Calculated properties

silanol-terminated SiO2(101) in the α-cristobalite structure, αOH = 4.9 OH/nm² (single silanols only), reaction O-InMe2* + H2O + H2O → O-InMe(OH)* + CH4 + H2O (co-reactant's ligand exchange; following O-H* + InMe3 → O-InMe2* + CH4; the grafted In is bonded to one O and one OH of the surface), surface cell area 1.63 nm² by r2SCAN+rVV10 -> In–O distance for the bond formed in the reaction, in the product 2.06 Å